Calculated properties

InAs in P63mc, I3 (T2) stacking fault on (0001)
functional: r2SCAN
normal displacement across the fault (positive for expansion): -0.025 Å
change in electron potential energy across the fault in the direction of the cation face: -0.025 eV

bare TiN(100), reaction BuCCH → C6H9* + H* (by C-H scission, with the H going to the surface's N; BuCCH = 1-hexyne), 1.16 nm² cell, gas at 10 Pa
functional: transition-state theory on optB88-vdW//r2SCAN+rVV10
remark: r2SCAN+rVV10 missed its lab check on sticking probabilities; the product can fall back, so it assumes a further step that takes 1 s; with estimated vibrations
log₁₀ of the net reaction rate per surface site (s⁻¹) at 150 °C, side reactions ignored: -11.2
log₁₀ of the net reaction rate per surface site (s⁻¹) at 250 °C, side reactions ignored: -11.7
log₁₀ of the net reaction rate per surface site (s⁻¹) at 350 °C, side reactions ignored: -12.0
log₁₀ of the net reaction rate per surface site (s⁻¹) at 450 °C, side reactions ignored: -12.2

gaseous AcOnBu, name: butyl acetate
functional: ωB97M-V//ωB97X-D3(BJ)
vertical ionization energy: 10.24 eV

monoclinic HfO2 in P21/c, C on O's site next to In on Hf's site, charge +3, at a 3-fold site of O, C1 symmetry, local vibrational mode: the highest of 3
functional: HSE06 at r2SCAN's lattice
remark: its lab check passed, but had no case like this; the structure may be metastable in r2SCAN
harmonic frequency: 1091 cm^-1

Si(001)-(2×1):H surface (termination intact outside the sites involved), band of the twist of SiH2 bonded to two Si (mixed with the rock of SiH3 bonded to Si; wag of SiH2 bonded to two Si; one mode per cell) at the reacting site after the step Si2H6(g) → Si2H5* + H* (at the two atoms of one dimer (bare Si and bare Si)), simulation cell of 2.4 nm²
functional: rev-vdW-DF2
remark: not checked against measurements; the product may have lower forms
IR intensity per cell with the field normal to the surface: 5.0 km/mol

reaction AlH(NCO)(g) → AlH(g) + NCO(g)
functional: PBE0-D3(BJ)//ωB97X-D3(BJ)
remark: not checked against measurements
bond dissociation energy at 0 K: 3.92 eV

B1 titanium carbide, Rh at the Ti position (RhTi)
functional: PBEsol
remark: not checked against measurements
formation energy relative to the unstrained crystal at -1.5% hydrostatic volume strain: -12 meV
formation energy relative to the unstrained crystal at +1.5% hydrostatic volume strain: 13 meV
change in defect formation energy at -2% biaxial strain in the (001) plane: -29 meV
change in defect formation energy at +2% biaxial strain in the (001) plane: 28 meV
change in defect formation energy at -1% strain under uniaxial stress along [100]: -5 meV
change in defect formation energy at +1% strain under uniaxial stress along [100]: 5 meV

amorphous indium gallium zinc oxide (In:Ga:Zn = 1:3:6 in atomic ratio) with interstitial hydrogen, charge +1, hydroxyl O bonded to Zn at 2.01 and 2.01 Å and Ga at 2.03 Å, next O at 1.65 Å from H
functional: r2SCAN
remark: a learned potential made the glass; this method's wavenumbers just missed their lab check
ν_O-H (harmonic): 3087 cm^-1
O–H distance: 0.996 Å
Bader charge of the hydrogen atom: 0.62 e

nitrogen substituting for oxygen in amorphous indium gallium zinc oxide (In:Ga:Zn = 10:1:1), at an O site with original In–O bond lengths of 2.09, 2.15, 2.26 and 2.42 Å
functional: DD-PBE0
remark: a learned potential made the glass; not checked against measurements, and a related check on crystals missed; a single hole may be bound too weakly; one site in one model
E_CBM - E(−/0): 0.94 eV
E(−/0) - E_VBM: 1.78 eV

amorphous Al2O3 between W(110) electrodes with 6.2 more O per nm², O atom (bonded to 3 Al at 1.76 to 1.84 Å; 5.3 Å into the amorphous Al2O3 from the electrode's outer plane) in a stack
functional: r2SCAN ΔSCF
remark: atoms' shifts narrowly missed their lab check; one small model of the interface; the stack has a lower, rebuilt form; the oxide's binding energies are probably too high
oxygen 1s photoelectron binding energy E_b below the Fermi level, calibrated to one experimental reference line: 532.35 eV

free pair of neutral gallium and rhenium atoms, lowest state found, referenced to the free atoms
functional: scalar-relativistic ωB97M-V
remark: not checked against measurements; lacks spin-orbit coupling, which matters here
interatomic potential at 1 Å: 172.3 eV
interatomic potential at 1.1 Å: 108.9 eV
interatomic potential at 1.2 Å: 69.97 eV
interatomic potential at 1.3 Å: 45.46 eV
interatomic potential at 1.4 Å: 29.57 eV
interatomic potential at 1.5 Å: 18.82 eV

wurtzite BeO in P63mc, In on Be's site, charge +1, no free-carrier scattering, 1e20 defects/cm³
functional: PBEsol (partly with r2SCAN force constants) + T-matrix and Boltzmann transport
remark: the same calculation in r2SCAN missed its lab check on dopants that give free carriers; from a small supercell, whose images affect the defect strongly
mean inverse phonon lifetime at 3 THz from the defect mass difference alone: 23 ns⁻¹
mean inverse phonon lifetime at 4 THz from the defect mass difference alone: 340 ns⁻¹
mean inverse phonon lifetime at 6 THz from the defect mass difference alone: 140 ns⁻¹
mean inverse phonon lifetime at 8 THz from the defect mass difference alone: 57 ns⁻¹
mean inverse phonon lifetime at 12 THz from the defect mass difference alone: 55 ns⁻¹
mean inverse phonon lifetime at 16 THz from the defect mass difference alone: 69 ns⁻¹

ligand-exchange pathway from TiF4 + SiH2Cl2 to TiClF3 + SiH2ClF in the gas phase
functional: ωB97M-V//ωB97X-D3(BJ)
remark: not checked against measurements
activation enthalpy at 298 K relative to the separated reactants on the singlet surface: 60.3 kJ/mol

gas-phase reaction e + CF3OH → CF3O + H⁺ + 2e, parent molecule: trifluoromethanol
functional: PBE0-D3(BJ)//ωB97X-D3(BJ)
minimum energy thermochemically required for the reaction at 0 K: 18.49 eV

InP (F-43m) with Te on 6.25% of the P sites (1.2×10²¹ cm⁻³), periodic array of neutral dopants, at the undoped r2SCAN+rVV10 lattice, no spin-orbit coupling
functional: HSE06 on r2SCAN geometries
remark: not checked against measurements
impurity scattering potential for electrons (rms matrix element times cell volume) at q = 1.07 Å⁻¹ and 0.81 eV from the conduction band edge: 14 eV Å³

CH2CCH/Cu(111) adsorption system
functional: rev-vdW-DF2
remark: this method missed its lab check
formation energy w.r.t. CH4(g) + H2(g): 4.44 eV